DFT results

| crystal | space group | case | method | remark | result |
|---|---|---|---|---|---|
| a-Al2O3 slab with 7.2 surface OH per nm² | - | reaction [C4H10O3Si]H* + MoCl5 → [C4H10O3Si]MoCl4* + HCl at a full inhibitor layer of butyltrihydroxysilane (bound by Si(nBu)(OH)3 + OH* → SiC4H11O3* + H2O; 3.6 per nm²), less one molecule per cell,, supercell area of 1.11 nm² | rev-vdW-DF2//r2SCAN+rVV10 | not checked against measurements; one patch of a glass that a learned potential made; the reference layer relaxed to a lower form; the slab has a lower form | energy of the transition state with respect to the separated reactants -0.19 eV; activation energy from the adsorbed state 0.86 eV; energy of the separated products relative to the separated reactants -0.60 eV |
| α-quartz SiO2 | P3221 | pair made of magnesium substituting for silicon and fluorine substituting for oxygen, charge 0, spin 1/2, about C1 symmetry, nucleus: O with 1 Si at 1.56 Å and 1 Mg at 1.82 Å, 3.16 Å from the atom with the most spin | r2SCAN on HSE06 geometries | HSE06, which gave the structure, may spread the hole too far | e²qQ/h for ¹⁷O -1.90 MHz; atomic spin population (Voronoi partitioning) 0.090 electrons |